LuAcWO6 (space group #182)
functional: HSE06
computed band gap: 4.7 eV

BaZnOTe (space group Cmcm)
functional: HSEsol
computed band gap: 2.3 eV

Sc2Fe (space group #140)
functional: GGA-PBE
computed band gap: 0.0 eV

KTaS3 (space group P21)
functional: r2SCAN+rVV10
computed band gap: 0.4 eV